Q: What does RPBE//rev-vdW-DF2 give for the splitting of the cyclic adsorbate CH2CHCHCHCHCH into adsorbed C6H6 and one hydrogen adatom on the (321) face of molybdenum?
A: The reaction barrier measured from the adsorbed reactant is 0.30 eV.